Calculated properties

crystal & space group & method & result \\
\hline
Ca2AgSi2 & No. 12 & DFT (r2SCAN) & elastic constant (C46) 8.1 GPa \\
AgSnSbS4 & No. 74 & DFT (r2SCAN) & elastic constant (C11) 95.0 GPa; elastic constant (C12) 38.8 GPa; elastic constant (C13) 52.6 GPa; elastic constant (C22) 89.2 GPa; elastic constant (C23) 53.7 GPa; elastic constant (C33) 77.0 GPa \\
Mg(VO)2(PO4)2 & P21/c & r²SCAN+U & elastic constant (C11) 276 GPa; elastic constant (C12) 73.6 GPa; elastic constant (C13) 69.7 GPa; elastic constant (C22) 177 GPa; elastic constant (C23) 65.9 GPa; elastic constant (C33) 123 GPa \\
Mg8Al3 & No. 2 & DFT (r2SCAN) & elastic constant (C11) 79.2 GPa; elastic constant (C12) 34.7 GPa; elastic constant (C13) 29.0 GPa; elastic constant (C22) 72.0 GPa; elastic constant (C23) 32.0 GPa; elastic constant (C33) 78.6 GPa \\
Er2Mo2C3 & No. 12 & DFT (r2SCAN) & elastic constant (C11) 334 GPa; elastic constant (C12) 111 GPa; elastic constant (C13) 112 GPa; elastic constant (C22) 304 GPa; elastic constant (C23) 93.5 GPa; elastic constant (C33) 290 GPa \\
Mg2PdCu2 & No. 166 & DFT (r2SCAN) & elastic constant (C11) 169 GPa; elastic constant (C12) 69.3 GPa; elastic constant (C13) 49.0 GPa; elastic constant (C33) 162 GPa; elastic constant (C44) 34.1 GPa; elastic constant (C14) -27.5 GPa \\
HfCo4Al3 & No. 123 & DFT (r2SCAN) & elastic constant (C11) 329 GPa; elastic constant (C12) 61.3 GPa; elastic constant (C13) 100 GPa; elastic constant (C33) 324 GPa; elastic constant (C44) 123 GPa; elastic constant (C66) 85.5 GPa \\
Ba3Bi2S7 & No. 12 & r²SCAN+rVV10 & elastic constant (C46) -2.2 GPa \\
Cu3Nb2O8 & No. 2 & DFT (r2SCAN) & elastic constant (C24) 21.6 GPa; elastic constant (C25) -20.8 GPa; elastic constant (C26) 20.1 GPa; elastic constant (C34) 9.6 GPa; elastic constant (C35) -33.4 GPa; elastic constant (C36) 8.4 GPa \\
Y3Rh2IrSn3 & P-62m & DFT (r2SCAN) & elastic constant (C11) 142 GPa; elastic constant (C12) 91.0 GPa; elastic constant (C13) 128 GPa; elastic constant (C33) 91.0 GPa; elastic constant (C44) 48.3 GPa \\
AgScCr2O8·2H2O & No. 2 & DFT (r2SCAN) & elastic constant (C44) 14.7 GPa; elastic constant (C55) 29.6 GPa; elastic constant (C66) 15.2 GPa; elastic constant (C14) 2.1 GPa; elastic constant (C15) 1.5 GPa; elastic constant (C16) -5.2 GPa \\
Sr3Ni4In4 & No. 217 & DFT (r2SCAN) & elastic constant (C11) 96.8 GPa; elastic constant (C12) 49.9 GPa; elastic constant (C44) 34.7 GPa \\